Calculated properties

Cd3Ni3Te4 [No. 6], -2.4% (010) biaxial strain by r2SCAN+rVV10 => near-Fermi-level density of states (DOS, window half-width ≈ 0.2 eV) 0.464 states/eV per atom
ordered InAs0.5P0.5 [No. 115] by PBE => lattice parameter along the a axis 4.295 Å, lattice constant c 6.072 Å, crystal density 4.973 g cm⁻³, avg. NN distance r_NN 2.615 Å
WMoN2 [Pmm2], +4.5% shear strain between [010] and [100] by PBEsol => avg. NN distance r_NN 2.133 Å, shortest W–neighbor distance in the first coordination shell 2.133 Å, longest W–neighbour distance in the first coordination sphere 2.217 Å
GeSb2Se2Te2 [No. 166] by PBE => formation enthalpy 0.01 eV per atom
ZnSn3 [P63/mmc] by PET-OMAD-S (machine-learned potential) => formation enthalpy 0.10 eV per atom
Al24CuCr [No. 12] by PBE => atomic volume 16.5 Å³/atom
CuLaOS [No. 129], +1.5% (110) biaxial strain by PBE => static dielectric constant 27.3
Na3AsSe3 [No. 198], +2.4% (001) biaxial strain by LDA (remark: doubtful) => effective mass of electrons 1.69 mₑ